{"formula": "Mo((CH3)3CN)2(N(CH3)2)2 adsorbed on Mo(110) precovered with 3.4 N(CH3)2 per nm²", "case": "1.75 nm² cell", "xc": "r2SCAN+rVV10//rev-vdW-DF2", "remark": "the same calculation in rev-vdW-DF2 missed its lab check on clean surfaces; it binds differently on the clean surface", "change in adsorption energy from the clean surface (positive if weaker) [eV]": 4.59}
{"formula": "H/Rh(111) (EtCp precoverage 2.5 nm⁻²)", "case": "1.57 nm² cell", "xc": "r2SCAN+rVV10//rev-vdW-DF2", "remark": "the same calculation in rev-vdW-DF2 missed its lab check on clean surfaces; the slab's lower magnetic state isn't used; the clean surface's cell may differ in width", "change in adsorption energy from the clean surface (positive if weaker) [eV]": 0.11}
{"formula": "adsorbed Ru(PF3) on Ru(0001) with preadsorbed CO at 5.9 per nm²", "case": "1.02 nm² cell", "xc": "rev-vdW-DF2", "remark": "this method missed its lab check on clean surfaces; a bond is so stretched that an adsorbate may be little more than its pieces; a ligand is bound by another atom than usual", "change in adsorption energy from the clean surface (positive if weaker) [eV]": 0.35}
{"formula": "Ir(MeCp)(chd) adsorbed on Ir(111) precovered with 3.7 NH per nm²", "case": "1.61 nm² cell, chd: 1,3-cyclohexadiene", "xc": "r2SCAN+rVV10//rev-vdW-DF2", "remark": "the same calculation in rev-vdW-DF2 missed its lab check on clean surfaces; the search may have missed a lower arrangement of the layer; it binds differently on the clean surface", "change in adsorption energy from the clean surface (positive if weaker) [eV]": 0.39}
{"formula": "Ni(acac)2 adsorbed on Al/Ni-terminated NiAl(110) precovered with 12.2 Al per nm²", "case": "1.64 nm² cell, acac: acetylacetonate", "xc": "optB88-vdW//rev-vdW-DF2", "remark": "the same calculation in rev-vdW-DF2 missed its lab check on clean surfaces; an adsorbed state may be short-lived; it binds differently on the clean surface", "change in adsorption energy from the clean surface (positive if weaker) [eV]": -1.50}
{"formula": "Ni(CO)4 adsorbed on the Si-precovered (2.6 nm⁻²), Ni/Si-terminated (111) surface of NiSi", "case": "1.16 nm² cell", "xc": "r2SCAN+rVV10//rev-vdW-DF2", "remark": "the same calculation in rev-vdW-DF2 missed its lab check on clean surfaces; an adsorbed state may be short-lived; it binds differently on the clean surface", "change in adsorption energy from the clean surface (positive if weaker) [eV]": 1.02}